DFT results

MgRh4Zn2In (space group P4/mmm)
functional: HSE06 hybrid DFT
N(E) within ~0.4 eV of EF: 0.326 states/eV per atom

D03 Fe3Ga (space group #225), Bi_Ga defect, substituted fraction x = 1/8
functional: r2SCAN meta-GGA
N(E) within ~0.4 eV of EF: 0.754 states/eV per atom
spin polarisation of the electronic states near the Fermi level: -55.84 %
net spin magnetic moment per cell: 61.07 μB
largest local spin magnetic moment μ_spin: 2.747 μB

C2CaRhRu (space group #119), Mn_Ru defect, substituted fraction x = 1/5
functional: r2SCAN meta-GGA
N(E) within ~0.4 eV of EF: 0.357 states/eV per atom

Ca3Cu2Zn2Sb4 (space group P-3m1), Ga substituting for Zn, 1 in 6
functional: r2SCAN meta-GGA
N(E) within ~0.4 eV of EF: 0.157 states/eV per atom

AgZr2 (space group #139), In_Ag defect, x_In = 11.1%
functional: r2SCAN meta-GGA
N(E) within ~0.4 eV of EF: 0.720 states/eV per atom

S3Se3Sn2Ta (space group #156), neutral Se_Sn defect (site 2 of 2), calculated in a cell of 36 atoms
functional: r2SCAN meta-GGA
N(E) within ~0.4 eV of EF: 0.231 states/eV per atom

Mg5CdY8Ag2 (space group I4/mmm)
functional: DFT (PBEsol)
N(E) within ~0.4 eV of EF: 0.981 states/eV per atom
alloy formation enthalpy from the P4/mmm parent compounds Mg3Y4Ag and Cd3Y4Ag: 1.674 meV/atom

Au8Ti (space group #139), Pt_Au defect (next to 11 Au and 1 Ti), substituted fraction x = 1/24
functional: HSE06 hybrid DFT
N(E) within ~0.4 eV of EF: 0.488 states/eV per atom

Fe4MoPt (space group #216)
functional: AM05
remark: doubtful
N(E) within ~0.4 eV of EF: 0.870 states/eV per atom
spin polarisation of the electronic states near the Fermi level: -9.03 %
largest local spin magnetic moment μ_spin: 1.837 μB

BiPt2SbSe2 (space group #6)
functional: r2SCAN meta-GGA
remark: doubtful: the average over energy may be far from the value at the Fermi level itself, and can even change the other way
N(E) within ~0.4 eV of EF: 0.433 states/eV per atom

Si8Ta2TiV (space group #5), neutral Va_Si defect (next to 2 Si, 4 Ta and 2 V), calculated in a cell of 36 atoms
functional: DFT (PBEsol)
N(E) within ~0.4 eV of EF: 0.424 states/eV per atom
spin polarisation of the electronic states near the Fermi level: 1.10 %
net spin magnetic moment per cell: 0.371 μB
largest local spin magnetic moment μ_spin: 0.128 μB

GaPd6Zr (space group #123)
functional: BEEF-vdW
N(E) within ~0.4 eV of EF: 0.405 states/eV per atom

La7Bi2SbN2 (space group I4/mmm)
functional: r2SCAN meta-GGA
N(E) within ~0.4 eV of EF: 0.733 states/eV per atom

ordered PtS0.5Se1.5 (space group #156), neutral Va_S defect, calculated in a cell of 24 atoms
functional: optB88-vdW
N(E) within ~0.4 eV of EF: 0.293 states/eV per atom

FeSb2Y6 (space group #189), Si_Sb defect, substituted fraction x = 1/6
functional: optB88-vdW
N(E) within ~0.4 eV of EF: 1.058 states/eV per atom
spin polarisation of the electronic states near the Fermi level: 3.92 %
net spin magnetic moment per cell: 0.728 μB
largest local spin magnetic moment μ_spin: 1.142 μB

BiInNi2 (space group #187)
functional: vdW-DF3-opt1
N(E) within ~0.4 eV of EF: 0.643 states/eV per atom

InGa3As3Sb (space group R3m), neutral In vacancy, 32-atom cell
functional: DFT (PBEsol)
N(E) within ~0.4 eV of EF: 0.208 states/eV per atom

ordered In0.4Ga0.2Al0.4As (space group #12)
functional: v2-sregTM
N(E) within ~0.4 eV of EF: 0.444 states/eV per atom

La4OPdSSe (space group #2)
functional: mBEEF
N(E) within ~0.4 eV of EF: 0.597 states/eV per atom

Co7Ge6Zr4 (space group #229), Fe_Co defect (6-fold site), substituted fraction x = 1/14
functional: HISS
N(E) within ~0.4 eV of EF: 0.387 states/eV per atom

In2Ni4Sr (space group #140)
functional: vdW-DF-cx
N(E) within ~0.4 eV of EF: 0.941 states/eV per atom

Mn2Fe2Ni3 (space group R3m)
functional: rVV10
N(E) within ~0.4 eV of EF: 1.619 states/eV per atom
spin polarisation of the electronic states near the Fermi level: -11.30 %
largest local spin magnetic moment μ_spin: 2.584 μB

triiron tetraoxide (space group #38), Zr_Fe defect (site 1 of 2), substituted fraction x = 1/18
functional: DFT (PBEsol)
remark: doubtful: it relaxed to a cell whose proportions differ from the given one's by over 8%
N(E) within ~0.4 eV of EF: 0.599 states/eV per atom
spin polarisation of the electronic states near the Fermi level: -17.32 %
net spin magnetic moment per cell: 5.046 μB
largest local spin magnetic moment μ_spin: 3.520 μB

Cu3In2Pd4 (space group #12), neutral Cu_Pd defect (next to 6 Cu, 3 In and 3 Pd), calculated in a cell of 36 atoms
functional: r2SCAN meta-GGA
N(E) within ~0.4 eV of EF: 0.329 states/eV per atom